DFT results

According to transition-state theory on ωB97M-V//r2SCAN+rVV10, bis(tert-butylimido)bis(dimethylamido)molybdenum adsorbed on Si(100)-2×1:H, with a single H on every dimer atom (surface cell area 2.36 nm², p = 10 Pa) (remark: not checked against measurements) has a base-10 logarithm of the equilibrium fractional coverage of the intact adsorbate at 250 °C, without reactions of -8.4.

At the transition-state theory on rev-vdW-DF2//r2SCAN+rVV10 level, GaCl3 adsorbed on a full inhibitor layer of aniline (bound by aniline + OH* → C6H6N* + H2O; 4.2 per nm²) on amorphous HfO2 with 6.7 OH per nm² (1.19 nm² cell, gas at 10 Pa) (remark: not checked against measurements; one patch of a glass that a learned potential made; with estimated vibrations) shows a base-10 logarithm of the equilibrium fractional coverage of the intact adsorbate at 250 °C, without reactions of -5.3.

At the transition-state theory on r2SCAN+rVV10 level, MoOCl4 adsorbed on amorphous SiO2 surface with 4.1 F atoms per nm² (surface cell area 1.45 nm², p = 10 Pa) (remark: not checked against measurements; one patch of a glass that a learned potential made; the slab has a lower form) shows a base-10 logarithm of the equilibrium fractional coverage of the intact adsorbate at 250 °C, without reactions of -7.2.

According to transition-state theory on rev-vdW-DF2//r2SCAN+rVV10, H2 adsorbed on amorphous TiO2 with 4.1 OH per nm², functionalized through O-H* + Ru(cymene)(chd) → O-Ru(cymene)(chd·H)*, chd = cyclohexadiene (surface cell area 1.46 nm², p = 10 Pa) (remark: not checked against measurements; one patch of a glass that a learned potential made) has a base-10 logarithm of the equilibrium fractional coverage of the intact adsorbate at 250 °C, without reactions of -7.9.

At the transition-state theory on ωB97M-V//r2SCAN+rVV10 level, H2 adsorbed on a-Al2O3, 7.2 OH·nm⁻², with O-Ru(C5H5)* from ruthenocene (O-H* + RuCp2 → O-Ru(C5H5)* + CpH) (surface cell area 1.11 nm², p = 10 Pa) (remark: not checked against measurements; a bond of the adsorbed molecule is much longer than in the gas; one patch of a glass that a learned potential made; the slab has a lower form) shows a base-10 logarithm of the equilibrium fractional coverage of the intact adsorbate at 250 °C, without reactions of -9.5.

According to transition-state theory on r2SCAN+rVV10, (2,4-dimethylpentadienyl)(ethylcyclopentadienyl)ruthenium adsorbed on a full inhibitor layer of acetic acid (bound by AcOH → C2H3O2* + ½ H2; 6.7 per nm²), less one molecule per cell, on bare Cu(111) (1.48 nm² cell, gas at 10 Pa) (remark: not checked against measurements; with estimated vibrations) has a base-10 logarithm of the equilibrium fractional coverage of the intact adsorbate at 250 °C, without reactions of -8.5.

According to transition-state theory on optB88-vdW//r2SCAN+rVV10, Mo(CO)6 adsorbed on a full inhibitor layer of thiophene (bound by thiophene → C4H3S* + ½ H2; 3.9 per nm²) on pristine TiN(100) (surface cell area 1.78 nm², p = 10 Pa) (remark: not checked against measurements; its electronic state is in doubt; with estimated vibrations) has a base-10 logarithm of the equilibrium fractional coverage of the intact adsorbate at 250 °C, without reactions of -6.9.

At the transition-state theory on rev-vdW-DF2//r2SCAN+rVV10 level, methoxo(methyl)bis(methylcyclopentadienyl)hafnium adsorbed on amorphous Si3N4 bearing 4.3 fluorine atoms and 4.3 NH groups per square nanometer (surface cell area 1.16 nm², p = 10 Pa) (remark: not checked against measurements; one patch of a glass that a learned potential made; the slab has a lower form) shows a base-10 logarithm of the equilibrium fractional coverage of the intact adsorbate at 250 °C, without reactions of -7.3.

At the transition-state theory on r2SCAN+rVV10 level, tetrakis(dimethylamido)hafnium adsorbed on a full inhibitor layer of octylphosphonic acid (bound by OctPO3H2 → PC8H18O3* + ½ H2; 5.4 per nm²), less one molecule per cell, on clean (110) facet of W (surface cell area 1.48 nm², p = 10 Pa) (remark: not checked against measurements; the reference layer relaxed to a lower form; with estimated vibrations) shows a base-10 logarithm of the equilibrium fractional coverage of the intact adsorbate at 250 °C, without reactions of -10.7.

According to transition-state theory on r2SCAN+rVV10, tricarbonyl(trimethylenemethane)ruthenium adsorbed on a full inhibitor layer of butanethiol (bound by BuSH → C4H9S* + H*; 4.4 per nm²) on bare NiSi(010), in the setting Pnma, whose b is the shortest axis (1.13 nm² cell, gas at 10 Pa) (remark: not checked against measurements; the slab has a lower form; with estimated vibrations) has a base-10 logarithm of the equilibrium fractional coverage of the intact adsorbate at 250 °C, without reactions of -8.8.

According to transition-state theory on optB88-vdW//r2SCAN+rVV10, MoCl5 adsorbed on a full inhibitor layer of aniline (bound by aniline → C6H6N* + ½ H2; 3.9 per nm²), less one molecule per cell, on Mo(110) with a (2×1) array of threefold-coordinated O adatoms at a coverage of 0.5 ML (surface cell area 1.82 nm², p = 10 Pa) (remark: not checked against measurements; the adsorbed precursor is ionized, so this holds only at about one per cell; with estimated vibrations) has a base-10 logarithm of the equilibrium fractional coverage of the intact adsorbate at 400 °C, without reactions of -4.0.

According to transition-state theory on rev-vdW-DF2//r2SCAN+rVV10, triisobutylaluminium adsorbed on a full inhibitor layer of (dimethylamino)trimethylsilane (bound by SiMe3(NMe2) → SiC5H14N* + ½ H2; 1.9 per nm²), less one molecule per cell, on clean (0001) facet of Ru (surface cell area 1.57 nm², p = 10 Pa) (remark: not checked against measurements; with estimated vibrations) has a base-10 logarithm of the equilibrium fractional coverage of the intact adsorbate at 250 °C, without reactions of 0.0.

According to transition-state theory on r2SCAN+rVV10, MoCl5 adsorbed on a full inhibitor layer of butanal (bound by butanal → C4H7O* + ½ H2; 6.1 per nm²), less one molecule per cell, on clean (0001) facet of Co (surface cell area 1.47 nm², p = 10 Pa) (remark: not checked against measurements; it binds more strongly between the inhibitors; the adsorbed precursor is ionized, so this holds only at about one per cell; the inhibitors move aside, over an unknown barrier; the reference layer relaxed to a lower form; with estimated vibrations) has a base-10 logarithm of the equilibrium fractional coverage of the intact adsorbate at 400 °C, without reactions of -3.8.

According to transition-state theory on optB88-vdW//r2SCAN+rVV10, SiCl4 adsorbed on Cl/Si0.5Ge0.5(100)-(2×1) (two Cl per dimer, one on each atom) (surface cell area 1.22 nm², p = 10 Pa) (remark: not checked against measurements; one random arrangement of the alloy) has a base-10 logarithm of the equilibrium fractional coverage of the intact adsorbate at 250 °C, without reactions of -8.7.

According to transition-state theory on optB88-vdW//r2SCAN+rVV10, B2H6 adsorbed on Ge(100)-2×1:H, with a single H on every dimer atom (surface cell area 1.28 nm², p = 10 Pa) (remark: not checked against measurements) has a base-10 logarithm of the equilibrium fractional coverage of the intact adsorbate at 250 °C, without reactions of -8.1.

According to transition-state theory on HSE06-D3(BJ)//r2SCAN+rVV10, H2O adsorbed on a full inhibitor layer of butanethiol (bound by BuSH + OH* → C4H9S* + H2O; 4.1 per nm²) on OH-terminated a-MoO3 (4.1 OH/nm²) as a model for molybdenum native oxide (surface cell area 1.46 nm², p = 10 Pa) (remark: r2SCAN+rVV10 missed its lab check on layers' densities and losses; one patch of a glass that a learned potential made) has a base-10 logarithm of the equilibrium fractional coverage of the intact adsorbate at 250 °C, without reactions of -4.7.

At the transition-state theory on optB88-vdW//r2SCAN+rVV10 level, H2 adsorbed on Cu2O(100) with 5.6 bridging OH per nm² (a model of copper's native oxide), carrying the product of O-H* + Ru(acac)2(CO)2 → O-Ru(acac)(CO)2* + Hacac (surface cell area 1.43 nm², p = 10 Pa) (remark: not checked against measurements; the precursor's own reaction is doubtful; the reference surface relaxed to a lower form) shows a base-10 logarithm of the equilibrium fractional coverage of the intact adsorbate at 250 °C, without reactions of -6.3.